rev-vdW-DF2//r²SCAN+rVV10 predicts that the removal of one surface atom as Nb(g) on H adsorbed on clean Nb(110), coverage 26.1 nm⁻² (0.92 nm² slab cell) (remark: not checked against measurements; an upper bound) has an E_rem, lowest value among the sites found, any ligands sourced from the surface of 9.03 eV. ωB97X-D3(BJ) gives the gas-phase abstraction TS for Al(CH3)2Cl + F → Al(CH2)(CH3)Cl + HF (doublet pathway) a distance between the C and H atoms of the bond being broken of 1.65 Å, a Mayer bond order for the C-H bond being cleaved of 0.29, a r(F–H) for the bond being formed of 1.04 Å and a Mayer bond order of the forming F-H bond of 0.64. PBE0-D3(BJ)//ωB97X-D3(BJ) gives the reactant complex of the gas-phase reaction MoO2(acac)2 + SiH3NHSiH3 → MoO(N(SiH3)2)(acac)2(OH) (singlet; second reactant: a molecular model of an imide bridge; surface modeled: silicon nitride; acac: acetylacetonate) (remark: not checked against measurements) a ΔH(298 K) relative to separated reactants of -38.4 kJ mol⁻¹. LAK on r²SCAN geometries predicts that a Ga atom (bonded to 4 O at 1.82 to 1.94 Å) in amorphous In-Ga-Zn oxide (In:Ga:Zn = 5:1:6) (defect-free, quenched sample 5) (remark: such values missed their lab check; a learned potential made the glass) has a ⁷¹Ga quadrupolar coupling constant C_Q of 22.3 MHz. LAK on r²SCAN geometries gives an O atom (bonded to 1 In and 2 Ga; 3.91 Å from the defect) at an O vacancy (charge +2; the missing O was bonded to 2 Ga and 1 Zn; nearest metals Ga at 2.1 Å, Ga at 2.4 Å, Ga at 2.8 Å, Ga at 3.0 Å and Zn at 3.2 Å) in amorphous In-Ga-Zn oxide (In:Ga:Zn = 1:4:1) (remark: such values missed their lab check; a learned potential made the glass) a nuclear quadrupole coupling constant C_Q of ¹⁷O of 4.30 MHz. harmonic transition-state theory on RPBE//rev-vdW-DF2 predicts that the reaction Ir(CH2CHCHCH2)(Cp)* + O* → Ir(CH2CHCHCH2)* + cyclo[CH(O)CHCHCHCH]* on Ir(211) (remark: the path may rise further; a lower minimum lies just before the saddle; only an estimate, as no saddle converged) has a log10 of the site-normalized forward rate constant in s⁻¹ at unit coverages, 200 °C of -10.7, a log10 of the site-normalized forward rate constant in s⁻¹ at unit coverages, 300 °C of -6.5 and a log10 of the site-normalized forward rate constant in s⁻¹ at unit coverages, 400 °C of -3.6. r²SCAN predicts that vanadium (V, which isn't a vacancy) on Si's site next to a vacancy of C in 4H-SiC (P63mc) (in its lowest form at each charge) (remark: the spin is unsure; not checked against measurements) has a (0/+1) defect level above the top of the valence band of 1.13 eV, a pressure dependence of the (+1/0) level above EV, d(ET − EV)/dP of -5 meV/GPa and a pressure derivative of the (+1/0) level depth below the conduction-band minimum of 8 meV/GPa. HSE gives the C–Sc complex (C(O)–Sc(Hf)) in monoclinic HfO2 (charge +1, spin 1, on the O site with 3 Hf at a mean 2.08 Å, about C1 symmetry, nucleus: O with 4 Hf at 2.16 to 2.29 Å, 2.65 Å from the atom with the most spin) (remark: the ground state is unsure) a principal component of A(¹⁷O) with the smallest absolute value of -2.77 MHz, a principal component of A(¹⁷O) with the second-largest magnitude of -3.42 MHz, a ¹⁷O HFC principal value Aii (greatest in magnitude) of -9.10 MHz and a core-polarization contribution to the ¹⁷O isotropic hyperfine coupling constant of 1.46 MHz. r²SCAN on r²SCAN+rVV10 geometries predicts that a Cl atom (bonded to Hf, and to Ta of the surface) of intact adsorbed HfCl4 on am-Ta2O5 with a surface OH concentration of 4.7 per nm² (0.79 nm⁻² coverage) (remark: one small patch, and a learned potential made the glass; the surface is metastable, as it has a lower form) has a Q_Bader of Cl (ground state) of -0.66 e, a Bader charge on core-ionised Cl, counting the hole's positive charge of 0.03 e and a gain in QTAIM electron population of the adsorbate due to the core hole (exaggerates the charge transfer) of 0.21. HSE06+rVV10 on r²SCAN+rVV10 geometries gives single Nb atom on freestanding 1T-TiS2 monolayer with one S vacancy in the top S layer (remark: not checked against measurements; assumes that the spin changes freely; a lower state that displaces an atom of the sheet isn't counted; a site away from the opening is lower) an Eb for penetration through the sheet, from the most stable site of 1.39 eV. ωB97M-V/SMD//B3LYP-D4 with 12 explicit outer waters gives the aqueous equilibrium [MoO3(OH)]⁻ + C4H6O5 ⇌ [MoO2(C4H4O5)(OH)(H2O)]⁻ (ligand, in any protonation state: L-malate) (remark: not checked against measurements, and ωB97M-V/SMD's mean absolute error on binding constants is 2.5 log units) a log K at 25 °C of 3.4 and a ΔG°_rxn(25 °C) of -19.2 kJ mol⁻¹. r²SCAN + one-dimensional multiphonon theory with HSE06 coupling gives Mn on In's site in bixbyite In2O3 (Ia-3) (on the In site with 6 O neighbours at a mean 2.18 Å, net spin 3 μB at charge +1 and 4 μB at charge 0, in a metastable form at charge 0) (remark: one charge would lose its carrier to a band; other routes probably dominate; depends on where the coupling is taken; such values missed their lab check badly, and real capture can be far faster) a direct multiphonon electron capture cross-section at 300 K, charge state +1 of 2.1e-21 cm². r²SCAN gives an O atom (bonded to 3 Ga; 3.31 Å from the defect) at interstitial H (charge -1; as a hydroxyl; nearest metals Ga at 2.3 Å, Ga at 2.5 Å, Ga at 2.5 Å, Zn at 3.0 Å and Zn at 3.5 Å) in amorphous oxide of Ga and Zn in the atomic ratio 1:2 (remark: not checked against measurements; a learned potential made the glass; metals trap two of the electrons, and in HSE06 such forms are almost never as stable as charge +1; without the cell's charged background, about 0.2 eV higher per unit of positive charge; with the core hole its sign may differ) an initial-state ΔBE(O 1s) vs. the O mean in the defect-free film of 0.19 eV and a ΔEB(O 1s, initial state) with respect to the same site in the defect-free cell of -0.14 eV. r²SCAN gives an O atom (bonded to 1 In, 1 Ga and 1 Zn; 3.94 Å from the defect) at an O vacancy (charge +2; the missing O was bonded to 1 In and 2 Ga; nearest metals Ga at 1.7 Å, Ga at 2.2 Å, In at 2.3 Å, Zn at 3.1 Å and In at 3.3 Å) in amorphous In-Ga-Zn oxide (In:Ga:Zn = 2:1:1) (remark: such values missed their lab check; a learned potential made the glass; includes a lasting rearrangement of the glass) a nuclear quadrupole coupling constant C_Q of ¹⁷O of 5.96 MHz and an asymmetry parameter η of the electric field gradient tensor of 0.59. PBEsol on HSE06 geometries gives Hg at the Sn position (Hg(Sn)) in tetragonal rutile SnO2 (charge 0, spin 1, about D2h symmetry, nucleus: Hg with 6 O at 2.13 to 2.17 Å, part of the defect and with the most spin) a net unpaired spin inside the atomic Voronoi polyhedron of 0.433 electrons. RPBE-D3//r²SCAN+rVV10 gives CO2 adsorption on Si(100)-2×1 with a single F on each atom of every dimer (associative (non-dissociative) adsorption at 0.85 nm⁻²) (remark: not checked against measurements; at best metastable, as a reacted form is lower in r2SCAN+rVV10) an adsorption energy (negative if bound) of -0.24 eV.